## ScAlO3 (R3c)
RPBE results
remark: doubtful
electron effective mass m*: 2.82 m0

## ordered Na0.5Li0.5BaAs (P-62m)
BLYP results
electron effective mass m*: 0.22 m0

## PbZrO3 (Pm-3m), on the lattice of PbTiO3
PBEsol results
electron effective mass m*: 0.24 m0

## SnSi2N4 (Imma)
r2SCAN+rVV10 results
electron effective mass m*: 0.37 m0

## Si3GeN4SeO (P1), (100) biaxial strain, ε = +1.5%
PBE results
electron effective mass m*: 0.43 m0

## In2AlN3 (P3m1), (0001) biaxial strain, ε = -2%
PBEsol+D3 results
remark: doubtful: the gap is so narrow that the bands may be inverted
electron effective mass m*: 0.07 m0

## Sc3Al2InN6 (C2/m)
LDA results
electron effective mass m*: 0.25 m0

## cubic BaSnO3 (Pm-3m)
PBE results
electron effective mass m*: 0.12 m0
lab value: BaSnO3 (cubic perovskite, Pm-3m): electron mass = 0.19 m_e (film, 1.6e+19 carriers per cm³, n-type, at or below this carrier density)

## ordered Sn0.125Si0.875C (P3m1), (0001) biaxial strain, ε∥ = +2.4%, ε⊥ = 0
PBEsol results
electron effective mass m*: 0.37 m0

## GaScN2 (Cm), on the lattice of GaAlN2
PBEsol results
electron effective mass m*: 0.77 m0

## CaBaHfZrO6 (Pm)
PBEsol results
electron effective mass m*: 0.64 m0

## SiSe2 (I-42d), at the lattice parameters of SiS2
PBEsol results
electron effective mass m*: 0.38 m0

## beta-Zn2V2O7 (C2/m)
PBE results
remark: doubtful
electron effective mass m*: 1.38 m0

## RbAgCl2 (P-3m1)
rSCAN results
electron effective mass m*: 0.37 m0

## BaPb2Sn3O9 (P4/mmm), +3% uniaxial strain along [110]
PBEsol results
electron effective mass m*: 0.21 m0

## AlNbO4 (P-4m2)
LAK results
remark: doubtful
electron effective mass m*: 0.83 m0

## TiGeSi2O8 (Immm), (100) biaxial strain, ε∥ = +2%, ε⊥ = 0
PBEsol results
electron effective mass m*: 0.88 m0

## Ga2BP3 (Imm2), (001) biaxial strain, ε = +3%
PBEsol results
electron effective mass m*: 0.33 m0

## cubic LaAlO3, (001) biaxial strain, ε = +1.6%
PW91 results
electron effective mass m*: 0.56 m0

## ordered W0.25Mo0.75S2 (Pmm2)
SCAN results
remark: doubtful
electron effective mass m*: 0.70 m0

## MoSSe (P63mc), [1-100] axis strained uniaxially by +0.8%
GFN1-xTB (tight binding) results
remark: doubtful: it relaxed to a cell whose proportions differ from the given one's by over 8%
electron effective mass m*: 0.87 m0

## Ca2InTaO6 (I4/m)
LAK results
electron effective mass m*: 0.44 m0

## SnSiO4 (P63mc)
PBEsol results
electron effective mass m*: 0.48 m0

## Li2H2OS (Pm)
PBE results
electron effective mass m*: 0.53 m0